DFT results

compound	space group	case	method	remark	E_form [eV]
GeSi3O8	Cmmm	neutral O interstitial, 24-atom cell, from the pure elements	MACE-MPA-0 (machine-learned potential)	-	4.61
CsNC	Amm2	neutral C interstitial, 36-atom cell, from the pure elements	MACE-MPA-0 (machine-learned potential)	-	0.54
HfSnSi2O8	#119	neutral V_O center (3-fold site), 36-atom cell, μi = μi(pure element)	PBEsol	-	5.21
spinel MgRh2O4	-	neutral V_Rh center, 28-atom cell, μi = μi(pure element)	PBEsol	doubtful: it includes the strain energy of another functional's geometry	0.99
In2GaAlP4	#8	neutral V_P center (site 5 of 8), 32-atom cell, μi = μi(pure element)	MACE-MPA-0 (machine-learned potential)	-	1.82
WP	#187	neutral W_i center, 36-atom simulation cell, W-rich chemical potentials	PBEsol	-	8.66
SnGe3S2Se2	#6	neutral Sn_Ge center (site 4 of 4), 32-atom cell, μi = μi(pure element)	LDA	doubtful: it includes the strain energy of another functional's geometry	-0.55
W2B	#140	neutral V_W center, 24-atom simulation cell, W-rich chemical potentials	LDA	doubtful: it includes the strain energy of another functional's geometry	3.19
WIrO4	#65	neutral Ir_W center, 24-atom cell, μi = μi(pure element)	TPSS	doubtful: it includes the strain energy of another functional's geometry	3.36
SnSi4C3Ge2	#156	neutral V_Ge center (4-fold site), 30-atom cell, μi = μi(pure element)	revTPSS	doubtful: it includes the strain energy of another functional's geometry	-0.02
CrOBr	#59	neutral V_Br center, 24-atom cell, μi = μi(pure element)	LDA	doubtful: it includes the strain energy of another functional's geometry	2.72
BaSrRu2O6	#38	neutral O_i center, 30-atom cell, μi = μi(pure element)	r2SCAN	-	1.27
WMoN2	Pmc21	neutral Mo vacancy, 32-atom cell, from the pure elements	optB88-vdW	doubtful: it includes the strain energy of another functional's geometry	0.43
Ni3N	#182	neutral N_i center, 24-atom simulation cell, Ni-rich chemical potentials	BLYP	doubtful: it includes the strain energy of another functional's geometry	3.51
Cd3S2Se	Imm2	neutral Cd vacancy (next to 2 S and 2 Se), 30-atom cell, from the pure elements	WC	doubtful: it includes the strain energy of another functional's geometry	3.47
HfTe2	#164	neutral V_Te center, 27-atom simulation cell, Hf-rich chemical potentials	PBE+D3(BJ)	-	1.82
GaAlNAs	#156	neutral V_Ga center (4-fold site), 32-atom cell, μi = μi(pure element)	PBE	-	0.23
NbSeTe	#187	neutral O_i center, 24-atom cell, μi = μi(pure element)	r2SCAN+rVV10	doubtful: it includes the strain energy of another functional's geometry	-2.25
ScInN2	R-3m	neutral N vacancy, 28-atom cell, from the pure elements	PBE	-	2.61
Ta2Si	#140	neutral V_Ta center, 24-atom simulation cell, Si-rich chemical potentials	LDA	-	2.29
SnGeSi4N8	#6	neutral V_N center (site 1 of 8), 28-atom cell, μi = μi(pure element)	PBEsol	-	2.42
anatase TiO2	I41/amd	neutral H interstitial, 30-atom cell, O-rich	MACE-MPA-0 (machine-learned potential)	-	0.12
ordered Ti0.5Zr0.5N	#123	neutral V_N center (next to 2 Ti and 4 Zr), 32-atom cell, μi = μi(pure element)	MACE-MPA-0 (machine-learned potential)	-	2.86
Hf2Ta3C5	Immm	neutral Hf vacancy, 30-atom cell, from the pure elements	r2SCAN+SOC	doubtful: it includes the strain energy of another functional's geometry	6.07